Simulation summary

Ru atom dissolved interstitially in amorphous HfAl<sub>2</sub>O<sub>5</sub>, q = 0, cell-to-cell mean by PBEsol on r2SCAN geometries (remark: not checked against measurements; a learned potential made the glass; an electronic state is unsure; a lower path may be missing; a saddle is unconfirmed) → effective migration barrier over 10 Å, measured from the lowest site 3.12 eV
RuSi (Pm-3m, No. 221), S<sub>i</sub> center, most favorable position, S surrounded by 2 Si and 4 Ru atoms, supplied by H<sub>2</sub>S decomposition with H<sub>2</sub> evolution by PBEsol on rescaled r2SCAN geometries (remark: not checked against measurements; the small cell strains the interstitial, raising its energy) → E<sub>sol</sub> (no ZPE) 6.49 eV, zero-point-corrected dissolution energy (zero-point term from r²SCAN) 6.43 eV
InGaZnO<sub>4</sub> quenched into the amorphous state at 3 K ps⁻¹, O atom (bonded to 3 In and 1 Ga; 3.89 Å from the defect) at interstitial H (charge +1; as a hydroxyl; nearest metals Zn at 2.3 Å, Ga at 2.4 Å, Zn at 2.4 Å, In at 2.6 Å and Zn at 2.7 Å) by r2SCAN meta-GGA (remark: not checked against measurements; a learned potential made the glass; without the cell's charged background, about 0.2 eV higher per unit of positive charge; with the core hole its sign may differ) → O 1s BE shift (initial state only) vs. mean O BE of the defect-free film 0.28 eV, initial-state O 1s core-level binding energy shift relative to the same atom in the defect-free structure 0.23 eV
amorphous In-Zn-O with In:Zn = 1:3, In atom (neighbours O at 2.11, 2.14, 2.15, 2.19 and 2.23 Å; nearest metal Zn at 3.05 Å; 1.65 Å from the defect) at an O vacancy (charge +2; the missing O was bonded to 2 In and 2 Zn; nearest metals In at 1.6 Å, Zn at 2.8 Å, In at 2.8 Å, Zn at 3.2 Å and Zn at 3.2 Å) by r2SCAN meta-GGA (remark: not checked against measurements; a learned potential made the glass; includes a lasting rearrangement of the glass; without the cell's charged background, about 0.2 eV higher per unit of positive charge; with the core hole its sign may differ) → In 1s BE shift (initial state only) vs. mean In BE of the defect-free film 0.66 eV, initial-state In 1s core-level binding energy shift relative to the same atom in the defect-free structure 0.58 eV
solid Zn(C9H16NO)2 (C9H16NO has SMILES CCCCN=C(C)C=C(C)[O-]), 2 formula units per primitive cell of the P-1 molecular crystal by r2SCAN-D4//rev-vdW-DF2 (remark: the same calculation in rev-vdW-DF2 missed its lab check on differences between like compounds; melting and decomposition are ignored; this method overstates metal-organics' vapor pressures, on average over tenfold) → log₁₀[p<sub>vap</sub>(25 °C)/Pa] -3.5, log₁₀[p<sub>vap</sub>(125 °C)/Pa] 2.2, log₁₀[p<sub>vap</sub>(175 °C)/Pa] 4.1, log₁₀[p<sub>vap</sub>(225 °C)/Pa] 5.6, solid–vapour equilibrium temperature at 1 Torr 395 K
molybdenum thermal ALD on Mo(110), precursor Mo(CH<sub>2</sub>CHCHCH<sub>2</sub>)<sub>3</sub>, second reactant CH<sub>3</sub>CH<sub>2</sub>I, third reactant H<sub>2</sub>, doses: 10 Pa for 2 s then 100 Pa for 10 s then 100 Pa for 10 s, with 5 s purges by a mean-field microkinetic model on rev-vdW-DF2 (worse than guessing on published processes) (remark: this model missed its lab check; the precursor already loosens a ligand as it lands; the model has no sink for the precursor's carbon, so any that stays limits growth; no growth of Mo, with solid MoC favoured; that may be false, as this functional puts deposition too far uphill) → net per-cycle Mo growth at 100 °C 0.00 atoms/nm², net per-cycle Mo growth at 200 °C 0.00 atoms/nm²
MoSi<sub>2</sub> (I4/mmm, No. 139), P<sub>Si</sub> center by RPBE + defect scattering theory (remark: not checked against measurements; only the initial slope, as a whole at.% may add far less; may not be converged with the cell's size) → orientationally averaged specific residual resistivity (dilute limit) 11.2 μΩ cm per at.%
CH3CH(CH3)NC(CH3)NC(CH2)CH3 adsorbed on Co/Si-terminated CoSi(100) by rev-vdW-DF2 → Bader charge on the adsorbate (net) -0.87 e, work function shift on adsorption at 1 adsorbate per 1.56 nm² -0.79 eV, highest harmonic vibrational frequency of the adsorbate 3101 1/cm
an isolated pair of neutral Ne and Co atoms, lowest electronic state found, spin-unrestricted by scalar-relativistic ωB97M-V (remark: unlike r2SCAN's) → net number of unpaired spins at a separation of 1.5 Å 1
a-In–Ga–Zn–O with cation ratio In:Ga:Zn = 1:1:2, Zn atom (bonded to 5 O at 1.94 to 2.17 Å), quenched structure 1, no defects by LAK on r2SCAN geometries (remark: such values missed their lab check; a learned potential made the glass; the sign means little, as η is near 1) → ⁶⁷Zn NMR quadrupolar coupling parameter C_Q -24.1 MHz
third intermediate in the aqueous cleavage of the Si-N bond of Si(NH2)3-N(SiH3)2 (a cluster model of silicon nitride) by acid hydrolysis with H3O⁺, 3 further explicit waters, etchant at 1 mol/L, associative path; at this point: adduct by B3LYP-D4/C-PCM → Si–N(leaving group) distance 1.816 Å
tetragonal (P42/nmc) HfO2 with Mg on 3.12% of the cation sites and compensating vacancies on 1.56% of the O sites, clamped to the polar phase's (111) plane at -2% biaxial strain, in its own lowest orientation, one quasi-random Hf31MgO63 cell by r2SCAN+rVV10 (remark: the tetragonal cell is distorted, and is tetragonal only on average) → Q<sub>Bader</sub>(Mg), mean 1.76 e, Q<sub>Bader</sub>(Hf), mean 2.73 e, Q<sub>Bader</sub>(O), mean -1.37 e
amorphous Al<sub>2</sub>O<sub>3</sub> with 7.2×10¹⁴ OH/cm², reaction AlMe3 → AlMe2* + Me* (AlMe3 = trimethylaluminium) at a full inhibitor layer of aniline (bound by aniline + OH* → C6H6N* + H2O; 4.5 per nm²), slab cell with a surface area of 1.11 nm² by rev-vdW-DF2//r2SCAN+rVV10 (remark: not checked against measurements; from a constrained structure, not a true saddle; one patch of a glass that a learned potential made; the slab has a lower form) → ΔE<sub>TS</sub> (vs. separated reactants) 1.76 eV, activation energy E<sub>a</sub> referenced to the adsorbed state 2.14 eV, change in transition-state energy due to the inhibitor (inhibited − uninhibited, most favorable site on each) 2.80 eV
hafnon (HfSiO<sub>4</sub>), V<sub>O</sub> center, charge +1, spin 1/2, about Cs symmetry, nucleus: Si with 3 O at 1.61 Å, with the most spin by DD-PBE0 on HSE06 geometries (remark: this charge is never the stable one) → site spin magnetisation (Voronoi-cell integration) 0.534 electrons
amorphous HfO<sub>2</sub> with 6.7×10¹⁴ OH/cm², reaction [C4H10N]* + HfCp(NMe2)3 → NMe2* + [C4H10N]Hf(C5H5)(NMe2)2 (HfCp(NMe2)3 = (cyclopentadienyl)tris(dimethylamido)hafnium) at a full inhibitor layer of butylamine (bound by BuNH2 + OH* → C4H10N* + H2O; 4.2 per nm²), less one molecule per cell,, at a gas pressure of 10 Pa, in a 1.19 nm² simulation cell by transition-state theory on ωB97M-V//r2SCAN+rVV10 (remark: not checked against measurements; from a constrained structure, not a true saddle; in the adsorbed product the ligand only bridges to the surface; one patch of a glass that a learned potential made; the constraint may raise the top; with estimated vibrations) → log10 of the net turnover frequency in s⁻¹ at 150 °C, neglecting competing reactions -9.1, log10 of the net turnover frequency in s⁻¹ at 250 °C, neglecting competing reactions -8.8, log10 of the net turnover frequency in s⁻¹ at 350 °C, neglecting competing reactions -8.5
3-hexyne adsorbed on hydroxylated monoclinic ZrO2(-111), with 4.5 bridging OH per nm², coverage 0.75 per nm², intact by r2SCAN+rVV10 → Bader charge on the adsorbate (net, positive for electron loss) 0.01 e, ΔE<sub>vac</sub> on adsorption -0.22 eV
polar orthorhombic (Pca21) ZrO<sub>2</sub> with Ga on 6.25% of the cation sites and compensating vacancies on 1.56% of the O sites, (001) film, -3% biaxial strain, one Zr<sub>30</sub>Ga<sub>2</sub>O<sub>63</sub> SQS by DFT (PBEsol) (remark: not checked against measurements) → unit-cell edge length a 5.090 Å, b 4.890 Å, lattice constant c 5.170 Å
layer of C adatoms on the (100) surface of TiN with mixed N-Ti termination, lateral cell area: 1.07 nm² by rev-vdW-DF2 → work function at a coverage of 0.9 per nm² 3.68 eV, layer-averaged Bader charge of the adsorbates at a surface density of 0.9 nm⁻² -0.16 e, work function at a coverage of 3.7 per nm² 4.98 eV, layer-averaged Bader charge of the adsorbates at a surface density of 3.7 nm⁻² -0.30 e
MgO, As<sub>O</sub> center by G0W0@r2SCAN + r2SCAN relaxation energies (remark: an unsure finite-size correction; the host's gap may be too narrow; not converged with the cell's size; not checked against measurements) → E(+5/+4) - E<sub>VBM</sub> 1.43 eV, E(+4/+3) - E<sub>VBM</sub> 1.47 eV
gaseous YBr3, name: yttrium tribromide by ωB97M-V without VV10//ωB97X-D3(BJ) → dipole moment μ 0.00 D
(In, Nb) co-doped monoclinic HfO<sub>2</sub> (P21/c) with 6.25% In and 6.25% Nb on the cation sites, cell and ions relaxed to zero stress, single Hf<sub>28</sub>In<sub>2</sub>Nb<sub>2</sub>O<sub>64</sub> SQS cell by r2SCAN+rVV10 → orientationally averaged static dielectric constant, clamped cell 18.3, lowest eigenvalue of the clamped static dielectric tensor 14.8, middle principal static relative permittivity at fixed strain 19.2, ε<sub>max</sub>^S (static, largest principal value) 20.7
Ni atom adsorbed on the surface of a freestanding 1T-SnS<sub>2</sub> monolayer by HSE06 hybrid DFT (remark: such sites, shapes and spins missed their lab check) → N_↑ − N_↓ (q = +2) 2 μB, d<sub>NN</sub>(Ni–S), q = +2 2.24 Å, height of the Ni atom above the outermost atomic plane (q = +2) 1.15 Å, q<sub>Bader</sub>(Ni), charge state +2 0.92 e, N_↑ − N_↓ (q = +1) 1 μB, d<sub>NN</sub>(Ni–S), q = +1 2.21 Å
non-crystalline Ga<sub>2</sub>O<sub>3</sub>, O atom (bonded to 3 Ga; 2.58 Å from the defect) at an O vacancy (charge 0; the missing O was bonded to 3 Ga; nearest metals Ga at 1.4 Å, Ga at 1.5 Å, Ga at 2.3 Å, Ga at 3.2 Å and Ga at 3.6 Å) by HSE06 on r2SCAN geometries (remark: such values missed their lab check; a learned potential made the glass) → oxygen-17 quadrupolar coupling C_Q 5.86 MHz
Y/Nb co-doped tetragonal ZrO<sub>2</sub> (P42/nmc) with 3.12% Y and 3.12% Nb on the cation sites, cell and ions relaxed to zero stress, single Zr<sub>30</sub>YNbO<sub>64</sub> SQS cell by r2SCAN+rVV10 → density ρ 6.073 g cm⁻³, effective phonon frequency of the polar modes 211 1/cm